{"compound": "CeAm2Po3", "space_group": "Immm", "method": "r²SCAN+rVV10", "Ce 5d orbital occupancy per atom": 1.9, "occupied Ce 5d band centre relative to E_F [eV]": -3.14, "Ce 4f orbital occupancy per atom": 1.3, "occupied Ce 4f band centre relative to E_F [eV]": -0.72, "Am 6d orbital occupancy per atom": 1.7, "occupied Am 6d band centre relative to E_F [eV]": -4.13}
{"compound": "Ba2UTe4", "space_group": "Pbam", "method": "r²SCAN+rVV10", "Ba 5p orbital occupancy per atom": 6.0, "occupied Ba 5p band centre relative to the VBM [eV]": -13.28, "U 6d orbital occupancy per atom": 2.3, "U 5f orbital occupancy per atom": 2.9, "occupied U 5f band centre relative to the VBM [eV]": -0.71, "Te 5s orbital occupancy per atom": 1.8}
{"compound": "Na2CeSb2S6", "space_group": "C2/m", "method": "r²SCAN+rVV10", "Ce 5d orbital occupancy per atom": 2.1, "Ce 4f orbital occupancy per atom": 1.0, "occupied Ce 4f band centre relative to the VBM [eV]": -1.23, "Sb 5s orbital occupancy per atom": 1.9, "occupied Sb 5s band centre relative to the VBM [eV]": -7.80, "Sb 5p orbital occupancy per atom": 2.2}
{"compound": "La2MgRh3Sn4", "space_group": "P-4m2", "method": "DFT-r2SCAN", "La 5d orbital occupancy per atom": 2.1, "occupied La 5d band centre relative to E_F [eV]": -2.07, "La 4f orbital occupancy per atom": 0.2, "occupied La 4f band centre relative to E_F [eV]": -1.49, "Rh 4d orbital occupancy per atom": 8.5, "occupied Rh 4d band centre relative to E_F [eV]": -2.17}
{"compound": "La2Pd5Zn4", "space_group": "Fmmm", "method": "DFT-r2SCAN", "Zn 3d orbital occupancy per atom": 10, "occupied Zn 3d band centre relative to E_F [eV]": -7.44}
{"compound": "Sr2IrPt3Ge4", "space_group": "P-4m2", "method": "DFT-r2SCAN", "Ge 4p orbital occupancy per atom": 3.0, "occupied Ge 4p band centre relative to E_F [eV]": -3.85}
{"compound": "CeMn2UO8", "space_group": "I-4", "method": "r²SCAN+U", "U 6d orbital occupancy per atom": 1.6, "occupied U 6d band centre relative to the VBM [eV]": -4.41, "U 5f orbital occupancy per atom": 2.3, "occupied U 5f band centre relative to the VBM [eV]": -2.70, "O 2p orbital occupancy per atom": 4.7, "occupied O 2p band centre relative to the VBM [eV]": -3.01}
{"compound": "Zn2BeWN4", "space_group": "Pmn21", "method": "DFT-r2SCAN", "Zn 3d orbital occupancy per atom": 9.9, "occupied Zn 3d band centre relative to the VBM [eV]": -5.46, "W 5d orbital occupancy per atom": 3.5, "occupied W 5d band centre relative to the VBM [eV]": -3.85, "N 2p orbital occupancy per atom": 4.4, "occupied N 2p band centre relative to the VBM [eV]": -2.82}